First-principles data

Compound; Space group; Functional; Photon energy at which the interband ε2 reaches 1 for the best-conducting or the mean polarization [eV]; Lowest plasmon energy (best-conducting or mean polarization) [eV]
Nb4N5; I4/m; r2SCAN, for the best-conducting or the mean polarisation; 0.62; 15.50